Calculated properties

- thermal ALD of MoSi2 on Mo/Si-terminated tetragonal MoSi2(110) from MoF6, then SiH3N(CH3)2, doses: 10 Pa for 2 s then 100 Pa for 10 s, with 5 s purges: a mean-field microkinetic model on rev-vdW-DF2 (worse than guessing on published processes) (remark: this model missed its lab check; some by-products' volatility is assumed; saturation is unsure, as dense layers rebuild the surface; no growth of MoSi2, with solid C favoured; that may be false, as this functional puts deposition too far uphill; the outcome rests on a by-product's vapour pressure, which is very unsure) net Mo growth per cycle (100 °C) 0.017 atoms/nm², net Si growth per cycle (100 °C) 0.035 atoms/nm²